Calculations on MoO2Cl2 adsorbed on a full inhibitor layer of 1,3-diisopropylimidazol-2-ylidene (bound by IiPr → C9H15N2* + ½ H2; 1.7 per nm²) on bare TiN(100) (1.78 nm² cell, gas at 10 Pa) with transition-state theory on rev-vdW-DF2//r²SCAN+rVV10 (remark: not checked against measurements; its electronic state is in doubt; with estimated vibrations) yield a log₁₀ of the equilibrium fractional surface coverage of the undissociated molecule at 400 °C, reactions excluded of 0.0. Calculations on MoF6 adsorbed on a full inhibitor layer of ethanol (bound by EtOH → C2H5O* + ½ H2; 6.7 per nm²) on bare W(110) slab (cell footprint 1.48 nm², gas pressure set to 10 Pa) with transition-state theory on optB88-vdW//r²SCAN+rVV10 (remark: not checked against measurements; it binds more strongly between the inhibitors; the adsorbed precursor is ionized, so this holds only at about one per cell; with estimated vibrations) yield a log₁₀ of the equilibrium fractional surface coverage of the undissociated molecule at 400 °C, reactions excluded of 0.0. With transition-state theory on optB88-vdW//r²SCAN+rVV10, we obtain for (1,3-cyclohexadiene)(methylcyclopentadienyl)iridium adsorbed on a full inhibitor layer of (dimethylamino)trimethylsilane (bound by SiMe3(NMe2) + H* → SiC3H9* + C2H7N; 2.8 per nm²) on amorphous SiO2 with 4.1 OH/nm² (cell footprint 1.45 nm², gas pressure set to 10 Pa) (remark: not checked against measurements; one patch of a glass that a learned potential made; the slab has a lower form; with estimated vibrations) a log₁₀ of the equilibrium fractional surface coverage of the undissociated molecule at 250 °C, reactions excluded of -7.2. Calculations on tricarbonyl(trimethylenemethane)ruthenium adsorbed on a full inhibitor layer of aniline (bound by aniline → aniline*; 3.3 per nm²), less one molecule per cell, on amorphous HfO2 slab terminated by 6.7 F per nm² (cell footprint 1.19 nm², gas pressure set to 10 Pa) with transition-state theory on rev-vdW-DF2//r²SCAN+rVV10 (remark: not checked against measurements; one patch of a glass that a learned potential made; the slab has a lower form; with estimated vibrations) yield a log₁₀ of the equilibrium fractional surface coverage of the undissociated molecule at 250 °C, reactions excluded of -8.3. Calculations on H2 adsorbed on β-Si3N4(0001) with 6.0 OH and 6.0 NH per nm², carrying the product of O-H* + Mo(C6H6)2 → O-Mo(C6H6)(C6H6·H)* (cell footprint 1.50 nm², gas pressure set to 10 Pa) with transition-state theory on r²SCAN+rVV10 (remark: not checked against measurements; the slab has a lower form) yield a log₁₀ of the equilibrium fractional surface coverage of the undissociated molecule at 250 °C, reactions excluded of -7.7. With transition-state theory on optB88-vdW//r²SCAN+rVV10, we obtain for (1-ethyl-1,4-cyclohexadiene)(ethylbenzene)ruthenium adsorbed on bare Cu(111) slab (cell footprint 1.48 nm², gas pressure set to 10 Pa) (remark: not checked against measurements) a log₁₀ of the equilibrium fractional surface coverage of the undissociated molecule at 250 °C, reactions excluded of -3.4. With transition-state theory on optB88-vdW//r²SCAN+rVV10, we obtain for bis(ethylcyclopentadienyl)ruthenium adsorbed on a full inhibitor layer of (dimethylamino)dimethyl(octyl)silane (bound by SiMe2(nOct)(NMe2) → SiC12H28N* + ½ H2; 1.9 per nm²) on bare Ru(0001) slab (cell footprint 1.57 nm², gas pressure set to 10 Pa) (remark: not checked against measurements; the inhibitors move aside, over an unknown barrier; with estimated vibrations) a log₁₀ of the equilibrium fractional surface coverage of the undissociated molecule at 250 °C, reactions excluded of -1.1. With transition-state theory on optB88-vdW//r²SCAN+rVV10, we obtain for dicarbonyl(methylcyclopentadienyl)(nitrosyl)molybdenum adsorbed on a full inhibitor layer of aniline (bound by aniline → C6H6N* + ½ H2; 2.6 per nm²), less one molecule per cell, on bare Mo(110) slab (cell footprint 1.54 nm², gas pressure set to 10 Pa) (remark: not checked against measurements; the adsorbed molecule has taken so much charge that it has all but reacted; with estimated vibrations) a log₁₀ of the equilibrium fractional surface coverage of the undissociated molecule at 250 °C, reactions excluded of 0.0. Calculations on bis(ethylcyclopentadienyl)ruthenium adsorbed on a full inhibitor layer of acetylacetone (enol) (bound by Hacac + OH* → C5H7O2* + H2O; 2.5 per nm²) on disordered RuO2 layer on Ru(0001), with 3.8 OH per nm² (a model of ruthenium's native oxide) (cell footprint 1.57 nm², gas pressure set to 10 Pa) with transition-state theory on r²SCAN+rVV10 (remark: not checked against measurements; one patch of a glass that a learned potential made; with estimated vibrations) yield a log₁₀ of the equilibrium fractional surface coverage of the undissociated molecule at 250 °C, reactions excluded of -2.1. Calculations on WF6 adsorbed on a full inhibitor layer of (dimethylamino)trimethylsilane (bound by SiMe3(NMe2) + H* → SiC3H9* + C2H7N; 2.7 per nm²) on amorphous Al2O3 with 7.2 OH/nm² (cell footprint 1.11 nm², gas pressure set to 10 Pa) with transition-state theory on HSE06-D3(BJ)//r²SCAN+rVV10 (remark: not checked against measurements; one patch of a glass that a learned potential made; the slab has a lower form; with estimated vibrations) yield a log₁₀ of the equilibrium fractional surface coverage of the undissociated molecule at 400 °C, reactions excluded of -9.1. With transition-state theory on r²SCAN+rVV10, we obtain for MoCl5 adsorbed on a full inhibitor layer of bis(dimethylamino)dimethylsilane (bound by SiMe2(NMe2)2 + H* → SiC4H12N* + C2H7N; 2.0 per nm²) on amorphous MoO3 surface bearing 4.1 OH groups per square nanometer, a model of the native oxide on Mo metal (cell footprint 1.46 nm², gas pressure set to 10 Pa) (remark: not checked against measurements; a structure isn't fully relaxed; one patch of a glass that a learned potential made; with estimated vibrations) a log₁₀ of the equilibrium fractional surface coverage of the undissociated molecule at 400 °C, reactions excluded of -8.4.